First-principles data

r²SCAN gives the (110) LuHf3Be4Ge4 surface in Fmm2 a work function of 4.31 eV. HSE gives La3Au3BiSb3 in R3m a theoretical band gap of 0.00 eV. r2SCAN+rVV10 gives NaLiHgGeSe4 in I-4 a magnetic moment of 0.00 μB/atom. HSE06, on the structure from r2SCAN, of the electrons alone, at long wavelengths predicts that TiTaVO6 in P4_2nm has a birefringence of 0.130 and a refractive index of 2.334. phonons alone in r2SCAN, at 300 K predicts that YBC5 in Amm2 (spin-orbit: if heavy) has a phonon-limited resistivity at 300 K of 25.66 μΩ cm and a mean free path of electrons at 300 K in r2SCAN, with any correction for spin-orbit coupling of 13.6 nm. r²SCAN gives Na3GaVO4 in P3m1 a width of the clear window above the lowest plasmon of 1.38 eV, a chroma C* of 15, a lightness L* of 34, a redness a* of 15, a yellowness b* of 0.0 and a least plasma energy over polarisations of 0.07 eV. Meep, on r2SCAN with the gap of HSE06 predicts that Sc2Ti5O13 in P-1 has an efficiency of a flat lens's zone at 365 nm of 86 %. r²SCAN gives Sc2Se3 in R-3c a bulk modulus of 72 GPa. r²SCAN gives CuAu-ordered GaAlAs2 an electronic permittivity by r2SCAN of 9.66. HSE predicts that ZnAlAsS in R3m has a theoretical least direct gap of 2.27 eV and a theoretical band gap with spin-orbit coupling of 2.17 eV. r²SCAN gives NaCa2AlSe4 in Pmn2_1 a hydrostatic piezoelectric coefficient of 3.8 pC/N, a least principal strain coefficient in a field along the polar axis of -0.9 pC/N, a largest piezoelectric shear coefficient of 4.0 pC/N and a largest coupling of a shear thickness vibration of 0.4 %. HSE06, with r2SCAN's spin-orbit correction gives ZnGeSe3 in I-42d (wavelength: 470, thickness: 500, diameter: 20, bias: 1.2, gap: HSE06, bands: semilocal) a theoretical band gap in the photodiode of 1.71 eV.